First-principles data

Task: estimate the DFT-HSE06 result for MgMoO3 [Pnma].
Answer: HSE06-calculated average altermagnetic (AM) splitting of opposite-spin bands 0.009 eV

Q: What does DFT-HSE06 give for ε-FeO(OH) [Pmn2_1]?
A: The HSE06-calculated average altermagnetic (AM) splitting of opposite-spin bands is 0.100 eV.

Task: estimate the DFT-HSE06 result for Ni2AuF6 [P2_1/c].
Answer: HSE06-calculated average altermagnetic (AM) splitting of opposite-spin bands 0.028 eV

Q: What does DFT-HSE06 give for rutile-type NiF2?
A: The HSE06-calculated average altermagnetic (AM) splitting of opposite-spin bands is 0.044 eV.

Task: estimate the DFT-HSE06 result for NiMnF4 [I4_1md].
Answer: HSE06-calculated average altermagnetic (AM) splitting of opposite-spin bands 0.053 eV

Task: estimate the a test of r²SCAN+rVV10's magnetic order (no splitting calculated) result for CrI2 [Cmc21].
Answer: HSE06-calculated average altermagnetic (AM) splitting of opposite-spin bands 0.000 eV